Q: What does DFT-r2SCAN give for the (100) surface of V4N3 (space group I4/mmm) (t_film = 4.0 Å)?
A: The computed bandgap is 0.00 eV.